formula & case & functional & remark & nuclear quadrupole coupling constant C_Q of ²H [MHz] & asymmetry parameter η of the electric field gradient tensor \\
\hline
amorphous In-Ga-Zn oxide (In:Ga:Zn = 2:1:3) & H atom (neighbours Zn at 1.54 Å (which has 3 O), In at 2.20 Å (5 O); nearest O at 2.34 and 2.42 Å) at an O vacancy with one H 3.6 Å away (charge -1; as H on metal; the missing O was bonded to 1 In, 2 Ga and 1 Zn; the metals nearest to the vacant site are Ga at 1.3 Å, In at 1.7 Å, Zn at 2.7 Å, Ga at 3.1 Å and Zn at 3.3 Å) & HSE06 on r²SCAN geometries & such values missed their lab check, which had only other elements; a learned potential made the glass; metals trap two of the electrons, and in HSE06 such forms are almost never as stable as charge +1 & 0.068 & 0.24 \\
Ga-Zn-O in the amorphous phase (Ga:Zn at. ratio 1:5) & H atom (neighbours Zn at 1.64 Å (which has 3 O), Zn at 1.70 Å (3 O); nearest O at 2.56 and 2.58 Å) at interstitial H (charge -1; as H on metal; nearest metals Zn at 1.6 Å, Zn at 1.7 Å, Zn at 2.4 Å, Zn at 2.4 Å and Zn at 3.0 Å) & LAK on r²SCAN geometries & such values missed their lab check, which had only other elements; a learned potential made the glass; usually not the lowest form at this charge & -0.050 & 0.80 \\